crystal, space group, functional, calculated minimum direct band gap [eV]
ordered Mg0.375Cd0.5Hg0.125Se, "Pm, no. 6", B3LYP, 2.252